First-principles data

| formula | space group | method | result |
|---|---|---|---|
| BeCl2 | I-43m | r2SCAN meta-GGA | magnetization M 0.00 Bohr magnetons per atom |
| ordered Na0.5Li2.5P | R-3m | LAK | magnetization M 0.00 Bohr magnetons per atom |
| LaCoNi4 | P6/mmm | r2SCAN meta-GGA | ρ 8.53 g/cm^3; energy relative to the most stable decomposition products 63 meV/atom; cohesive energy per atom 4.69 eV atom⁻¹; density of states at the Fermi energy 0.95 per eV per atom |
| AuKO | I4/mmm | r2SCAN+rVV10 | volume per atom 21.1 Å³/atom |